MVS predicts that ordered MnAl2.5Ga0.5 (Pnnm) has a largest single-site spin moment (m_max) of 1.274 μ_B.